[r²SCAN] InGaZnO4 in a low-density amorphous state at 4.75 g/cm³, O atom (bonded to 1 Ga and 3 Zn; to 1 Ga and 2 Zn without the defect; 3.78 Å from the defect) at interstitial H (charge -1; as a hydroxyl; nearest metals Zn at 2.5 Å, In at 2.9 Å, Ga at 3.3 Å, Ga at 3.4 Å and Zn at 3.6 Å) (remark: not checked against measurements; a learned potential made the glass; it may ionize in a larger cell; metals trap two of the electrons, and in HSE06 such forms are almost never as stable as charge +1; without the cell's charged background, about 0.2 eV higher per unit of positive charge; with the core hole its sign may differ): O 1s binding energy shift in the initial-state approximation, relative to the O mean in the pristine film = 0.11 eV, O 1s BE shift (initial state only, same atom, defective minus pristine) = 0.77 eV